Calculated properties

At the r2SCAN meta-GGA level, K3Al2(PO4)3 [#33] shows an average Bader volume per K atom of 20.6 Å^3, an average Bader volume per Al atom of 3.5 Å^3, an average Bader volume per P atom of 2.8 Å^3 and an average Bader volume per O atom of 18.5 Å^3. According to r2SCAN meta-GGA, NdAg2Si2 [#139] has an average Bader volume per Nd atom of 20.0 Å^3, an average Bader volume per Ag atom of 19.1 Å^3 and an average Bader volume per Si atom of 18.7 Å^3. According to r2SCAN meta-GGA, Sc4Mg5In [C2/m] has an average Bader volume per Sc atom of 16.9 Å^3, an average Bader volume per Mg atom of 22.8 Å^3 and an average Bader volume per In atom of 45.4 Å^3. According to r2SCAN meta-GGA, Y6Ni2In [#71] has an average Bader volume per Y atom of 21.9 Å^3, an average Bader volume per Ni atom of 27.9 Å^3 and an average Bader volume per In atom of 44.6 Å^3. At the r2SCAN meta-GGA level, Ag2Ga8Al [C2/m] shows an average Bader volume per Ag atom of 21.7 Å^3, an average Bader volume per Ga atom of 19.4 Å^3 and an average Bader volume per Al atom of 10.6 Å^3. According to r2SCAN meta-GGA, ScIrCuSi2 [I-4m2] has an average Bader volume per Sc atom of 11.3 Å^3, an average Bader volume per Ir atom of 23.3 Å^3, an average Bader volume per Cu atom of 12.5 Å^3 and an average Bader volume per Si atom of 14.2 Å^3. At the r2SCAN meta-GGA level, Ca2Ni3ZnGe4 [#115] shows an average Bader volume per Ca atom of 13.1 Å^3, an average Bader volume per Ni atom of 15.6 Å^3, an average Bader volume per Zn atom of 14.9 Å^3 and an average Bader volume per Ge atom of 19.6 Å^3. At the r2SCAN meta-GGA level, ScMg2Au4Zn [R-3m] shows an average Bader volume per Sc atom of 10.6 Å^3, an average Bader volume per Mg atom of 5.7 Å^3, an average Bader volume per Au atom of 26.4 Å^3 and an average Bader volume per Zn atom of 12.9 Å^3. At the r2SCAN meta-GGA level, YNi2CuGa4 [R-3m] shows an average Bader volume per Y atom of 16.4 Å^3, an average Bader volume per Ni atom of 14.7 Å^3, an average Bader volume per Cu atom of 11.9 Å^3 and an average Bader volume per Ga atom of 16.2 Å^3. According to r2SCAN+rVV10, PmOI [#129] has an average Bader volume per Pm atom of 17.4 Å^3, an average Bader volume per O atom of 13.0 Å^3 and an average Bader volume per I atom of 44.5 Å^3. At the r2SCAN meta-GGA level, AgAuCd2 [#225] shows an average Bader volume per Ag atom of 18.4 Å^3, an average Bader volume per Au atom of 22.5 Å^3 and an average Bader volume per Cd atom of 17.0 Å^3. According to r2SCAN meta-GGA, Ti2Pt3Zn2 [#166] has an average Bader volume per Ti atom of 9.8 Å^3, an average Bader volume per Pt atom of 21.7 Å^3 and an average Bader volume per Zn atom of 14.1 Å^3. According to r2SCAN+rVV10, Y4RhCl5 [#12] has an average Bader volume per Y atom of 16.4 Å^3, an average Bader volume per Rh atom of 35.1 Å^3 and an average Bader volume per Cl atom of 32.8 Å^3. At the r2SCAN meta-GGA level, Cu2Au2Zn7 [#12] shows an average Bader volume per Cu atom of 12.7 Å^3, an average Bader volume per Au atom of 20.2 Å^3 and an average Bader volume per Zn atom of 13.3 Å^3. According to r2SCAN meta-GGA, LaMg5P4 [#164] has an average Bader volume per La atom of 23.4 Å^3, an average Bader volume per Mg atom of 6.4 Å^3 and an average Bader volume per P atom of 38.4 Å^3. According to r2SCAN meta-GGA, SrCa6Mg2 [#12] has an average Bader volume per Sr atom of 28.7 Å^3, an average Bader volume per Ca atom of 27.7 Å^3 and an average Bader volume per Mg atom of 77.5 Å^3. According to r2SCAN meta-GGA, Y3RuIn3Ge2 [#189] has an average Bader volume per Y atom of 16.6 Å^3, an average Bader volume per Ru atom of 23.9 Å^3, an average Bader volume per In atom of 22.5 Å^3 and an average Bader volume per Ge atom of 28.9 Å^3. According to r2SCAN+rVV10, Y4NBr3Cl2 [C2/m] has an average Bader volume per Y atom of 16.2 Å^3, an average Bader volume per N atom of 16.8 Å^3, an average Bader volume per Br atom of 32.8 Å^3 and an average Bader volume per Cl atom of 30.0 Å^3. According to r2SCAN meta-GGA, LaCo6Si4 [P-6m2] has an average Bader volume per La atom of 18.2 Å^3, an average Bader volume per Co atom of 12.0 Å^3 and an average Bader volume per Si atom of 12.2 Å^3. At the r2SCAN+rVV10 level, Sb2SeS2 [Pnma] shows an average Bader volume per Sb atom of 22.4 Å^3, an average Bader volume per Se atom of 37.6 Å^3 and an average Bader volume per S atom of 28.6 Å^3. According to r2SCAN meta-GGA, TiNb3Ga4 [Pmn21] has an average Bader volume per Ti atom of 11.6 Å^3, an average Bader volume per Nb atom of 16.5 Å^3 and an average Bader volume per Ga atom of 17.1 Å^3. According to r2SCAN meta-GGA, CaTiO3 [P4mm] has an average Bader volume per Ca atom of 12.3 Å^3, an average Bader volume per Ti atom of 6.7 Å^3 and an average Bader volume per O atom of 13.2 Å^3. At the r2SCAN+rVV10 level, In2Se5 [#9] shows an average Bader volume per In atom of 19.6 Å^3 and an average Bader volume per Se atom of 30.9 Å^3. At the r2SCAN meta-GGA level, Ba2Pd8P [#38] shows an average Bader volume per Ba atom of 23.2 Å^3, an average Bader volume per Pd atom of 19.0 Å^3 and an average Bader volume per P atom of 15.6 Å^3.